DFT results

rhombohedral BaVF<sub>6</sub> in R-3m, no. 166 was studied in r2SCAN, where its ΔE<sub>f</sub> equals -3.64 eV per atom.
Within PET-MAD-S 1.6 (machine-learned potential), monoclinic Mg<sub>2</sub>GaAl<sub>2</sub> in P2/m, no. 10 is found to have a ΔE<sub>f</sub> of -0.01 eV per atom.
rhombohedral Cd<sub>7</sub>S<sub>2</sub>SeTe<sub>4</sub> in R3m, no. 160 was studied in SevenNet-l3i5 (machine-learned potential), where its ΔE<sub>f</sub> equals -0.35 eV per atom.
Within LDA, hexagonal AgCuIn<sub>2</sub> in P-6m2, no. 187 (remark: doubtful: it includes the strain energy of another functional's geometry) is found to have a ΔE<sub>f</sub> of 0.10 eV per atom.
Within r2SCAN, In3AsSb2 in P-3m1 (P3m1 order with 33% unlike pairs) (remark: doubtful: a label or description may not fit the structure that was computed) is found to have a ΔE<sub>f</sub> of -0.08 eV per atom.
Within RPA@r2SCAN, hexagonal LaSH in P-6m2, no. 187 (remark: doubtful: it includes the strain energy of another functional's geometry) is found to have a ΔE<sub>f</sub> of -1.78 eV per atom.
tetragonal LiCu<sub>2</sub>SbS<sub>4</sub> in I-42m, no. 121 was studied in PET-MAD-S 1.6 (machine-learned potential), where its ΔE<sub>f</sub> equals -0.57 eV per atom.
Within rev-vdW-DF2, Sn3Bi6Te11Se in Cm is found to have a ΔE<sub>f</sub> of -0.26 eV per atom.
ZrCu4Cd in F-43m was studied in SCAN (remark: doubtful: it includes the strain energy of another functional's geometry), where its ΔE<sub>f</sub> equals -0.19 eV per atom.
Within HSE06, double perovskite Cs<sub>2</sub>ScAgBr<sub>6</sub> is found to have a ΔE<sub>f</sub> of -1.74 eV per atom.
Co3Ge in Cmcm (spins ferromagnetic) was studied in SOGGA11, where its ΔE<sub>f</sub> equals -0.16 eV per atom.
rhombohedral HfAl<sub>3</sub>C<sub>3</sub>Si in R3m, no. 160 was studied in mBEEF (remark: doubtful: it includes the strain energy of another functional's geometry), where its ΔE<sub>f</sub> equals -0.10 eV per atom.
orthorhombic Mn<sub>5</sub>PtCo<sub>6</sub> in Cmmm, no. 65 was studied in PBEsol, where its ΔE<sub>f</sub> equals 0.03 eV per atom.
Within TM, BiNiO3 in R-3c (remark: doubtful: it includes the strain energy of another functional's geometry) is found to have a ΔE<sub>f</sub> of -1.12 eV per atom.
Within TM, cubic CdMnAu<sub>2</sub> in Fm-3m, no. 225 is found to have a ΔE<sub>f</sub> of -0.09 eV per atom.
Within SevenNet-0 (machine-learned potential), monoclinic Sc<sub>4</sub>P<sub>2</sub>Se<sub>3</sub> in C2/m, no. 12 is found to have a ΔE<sub>f</sub> of -1.50 eV per atom.
CoNiCl6 in R3m was studied in MACE-MPA-0 (machine-learned potential) (remark: doubtful: it includes the strain energy of another functional's geometry), where its ΔE<sub>f</sub> equals -0.59 eV per atom.
orthorhombic MgZr<sub>3</sub>O in Cmcm, no. 63 was studied in LDA (remark: doubtful: it includes the strain energy of another functional's geometry), where its ΔE<sub>f</sub> equals -1.26 eV per atom.
rhombohedral Zn<sub>4</sub>STe<sub>3</sub> in R3m, no. 160 was studied in MACE-MPA-0 (machine-learned potential), where its ΔE<sub>f</sub> equals -0.53 eV per atom.
rhombohedral Ga<sub>7</sub>P<sub>4</sub>As<sub>3</sub> in R3m, no. 160 was studied in PBEsol, where its ΔE<sub>f</sub> equals -0.36 eV per atom.
Within MS-PBEl, CsRbRhCl4Br2 in I-4m2 (remark: doubtful: it includes the strain energy of another functional's geometry) is found to have a ΔE<sub>f</sub> of -1.13 eV per atom.
Within r2SCAN+SOC, rhombohedral Sc<sub>2</sub>Y<sub>2</sub>GaP<sub>5</sub> in R-3m, no. 166 (remark: doubtful: it includes the strain energy of another functional's geometry) is found to have a ΔE<sub>f</sub> of -1.35 eV per atom.
monoclinic CuH<sub>3</sub>NBr in P2<sub>1</sub>, no. 4 was studied in MACE-MPA-0+D3(BJ) (machine-learned potential), where its ΔE<sub>f</sub> equals -0.51 eV per atom. In the lab, CuH3NBr (phase not stated) shows a formation enthalpy of -52.3 kcal/mol (single crystal).
Within LDA, monoclinic Cu<sub>2</sub>HgSnS<sub>2</sub>Te<sub>2</sub> in C2, no. 5 (remark: doubtful: it includes the strain energy of another functional's geometry) is found to have a ΔE<sub>f</sub> of -0.23 eV per atom.